Computed values

PBE-D3(BJ) run on zeolitic SiO2 (IZA code STF) under 8 bar at 335 K finished: energy above the quartz form = 10.8 kJ/mol per T